FeLi$_{4}$NbO$_{12}$Po$_{2}$ (P1) was studied in DFT (r2SCAN), where its 3d-projected electron count per Fe site in the occupied bands equals 5.7, its centre of gravity of the occupied Fe 3d states with respect to the top of the valence band equals -4.06 eV, its 4d-projected electron count per Nb site in the occupied bands equals 2.5, its centre of gravity of the occupied Nb 4d states with respect to the top of the valence band equals -4.21 eV, its 6p-projected electron count per Po site in the occupied bands equals 1.3 and its centre of gravity of the occupied Po 6p states with respect to the top of the valence band equals -5.41 eV. Within hybrid DFT (HSE06), trigonal strontium cerium iron oxide Sr3CeFe2O9 (P-3m1, no. 164) is found to have a computed band-gap energy of 0.00 eV. Ba$_{3}$InCmS$_{6}$ (R$\bar{3}$c) was studied in r2SCAN+rVV10, where its m$_{e}$* (∥ ab) equals 1.1 m_0 and its electron effective mass m$_{e}$* along the c direction equals 0.56 m_0. Within DFT (r2SCAN), Ir2VSi (P4/mmm) is found to have a bulk elastic modulus of 256 GPa. Ag$_{2}$Ba$_{2}$F$_{2}$STe (P4mm) was studied in DFT (r2SCAN), where its K/μ equals 2.23, its longitudinal elastic wave velocity (v$_{l}$) equals 3.65 km/s, its shear wave velocity equals 1.93 km/s, its v$_{m}$ equals 2.16 km/s, its Debye characteristic temperature equals 226 K and its minimum phonon thermal conductivity equals 0.52 W/m-K. FrTl3Br8 (P-3m1) was studied in r2SCAN+rVV10, where its valence-band separation E$_{v1}$ − E$_{v2}$ equals 0.05 eV. Within DFT (r2SCAN), Zr6BAs2 (P-62m) is found to have a volume per atom of 18.8 Å3/atom. Within r2SCAN+U, F$_{6}$Hg$_{3}$MoSe$_{2}$ (P$\bar{1}$) is found to have a 2p-projected electron count per F site in the occupied bands of 5.6 and a centre of gravity of the occupied F 2p states with respect to the top of the valence band of -4.22 eV. Within DFT (r2SCAN), Al$_{3}$MgZn$_{3}$ (P6$_{3}$/m) is found to have an E$_{form}$ of 0.04 eV atom⁻¹. Hg3CdS4 (Pmn21) was studied in r2SCAN+rVV10, where its electron effective mass m$_{n}$* (density of states) equals 0.045 m_0, its conduction-band effective DOS at 300 K equals 2.4e+17 cm⁻³, its gap to the next-higher conduction band equals 1.58 eV, its valence-band hole effective mass equals 0.97 m_0, its valence-band density-of-states effective mass equals 1.4 m_0 and its effective valence band density of states (300 K) equals 4.2e+19 cm⁻³. Au$_{12}$In$_{3}$Mg (P4/mmm) was studied in DFT (r2SCAN), where its average QTAIM charge of Mg equals 1.65 e, its average QTAIM charge of Au equals -0.36 e and its average QTAIM charge of In equals 0.90 e. CaCl$_{8}$Cs$_{6}$ (R$\bar{3}$) was studied in r2SCAN+rVV10, where its m$_{e}$* (∥ ab) equals 0.52 m_0 and its electron effective mass m$_{e}$* along the c direction equals 0.51 m_0. Within DFT (r2SCAN), CaFeIr (Imma) is found to have a second-order elastic constant C$_{11}$ of 162 GPa, a second-order elastic constant C$_{12}$ of 69.8 GPa, a second-order elastic constant C$_{13}$ of 96.6 GPa, a second-order elastic constant C$_{22}$ of 214 GPa, a second-order elastic constant C$_{23}$ of 88.3 GPa and a second-order elastic constant C$_{33}$ of 190 GPa. Within DFT (r2SCAN), NbFe2Pt9 (P4/mmm) is found to have a DOS(E$_{F}$) of 0.52 per eV per atom. Ir$_{9}$NbZr$_{2}$ (P4/mmm) was studied in DFT (r2SCAN), where its ⟨V$_{Bader}$⟩(Zr) equals 10.9 Å3, its ⟨V$_{Bader}$⟩(Nb) equals 10.9 Å3 and its ⟨V$_{Bader}$⟩(Ir) equals 16.7 Å3. BaO$_{6}$SrWZn (F$\bar{4}$3m) was studied in DFT (r2SCAN), where its average QTAIM charge of Ba equals 1.60 e, its average QTAIM charge of Sr equals 1.66 e, its average QTAIM charge of Zn equals 1.41 e, its average QTAIM charge of W equals 3.10 e and its average QTAIM charge of O equals -1.29 e.